Simulation summary

CuMg$_2$Ba$_2$P$_3$ (P6$_3$/mmc) was studied in r2SCAN, where its hull distance equals 7 meV/atom, its cohesive energy equals 3.73 eV per atom and its density equals 4.08 g/cm3. Within r2SCAN+U, Ca2VWO6 (P21/c) is found to have a hull distance of 2 meV/atom and a density of 5.85 g/cm3. Within r2SCAN+rVV10, WMoSeS3 (P3m1) is found to have a hull distance of 10 meV/atom, a cohesive energy of 5.27 eV per atom, a density of 6.73 g/cm3 and an energy of formation including the spin-orbit interaction of -0.872 eV per atom. Within r2SCAN+rVV10, Ba3InS4Cl (I4/mcm) is found to have a hull distance of 0.0 meV/atom, a cohesive energy of 4.69 eV per atom and a density of 4.57 g/cm3.